Zr3Rh5 (No. 63); r2SCAN; mean ε2 over 800–2500 nm (interband only, no Drude term): 44
InTi3S6 (No. 164); r²SCAN+rVV10; mean ε2 over 800–2500 nm (interband only, no Drude term): 12